Within HSE06 (relaxed in HSE06), interstitial H in a-InGaZnO<sub>4</sub> cooled at a rate of 3 K ps⁻¹ (N = 168 atoms, sample 7, E<sub>F</sub> − E<sub>CBM</sub> = 0, with respect to ½H<sub>2</sub>) (remark: a learned potential made the glass; the activation energy is too high, to judge by measurements) is found to have a lowest formation energy plus long-range migration barrier (charge +1) of 0.43 eV.